First-principles data

Compound, Space group, Method, Result
RuNi2Zr3, #123, r2SCAN, states at the Fermi level per eV per atom of its element (Zr 4d) 0.80; states at the Fermi level per eV per atom of its element (Ni 3d) 0.60; states at the Fermi level per eV per atom of its element (Ru 4d) 0.33
La4Si2Sb, #122, r2SCAN, states at the Fermi level per eV per atom of its element (La 5d) 1.33; states at the Fermi level per eV per atom of its element (La 4f) 0.098; states at the Fermi level per eV per atom of its element (Si 3p) 0.16; states at the Fermi level per eV per atom of its element (Sb 5s) 0.010; states at the Fermi level per eV per atom of its element (Sb 5p) 0.095
In5ZnY6, #65, r2SCAN, states at the Fermi level per eV per atom of its element (Y 4d) 0.72; states at the Fermi level per eV per atom of its element (Zn 3d) 0.007; states at the Fermi level per eV per atom of its element (In 5s) 0.035; states at the Fermi level per eV per atom of its element (In 5p) 0.15
InIrBa, #12, r2SCAN, states at the Fermi level per eV per atom of its element (Ba 5d) 0.26; states at the Fermi level per eV per atom of its element (Ir 5d) 0.75; states at the Fermi level per eV per atom of its element (In 5s) 0.020; states at the Fermi level per eV per atom of its element (In 5p) 0.56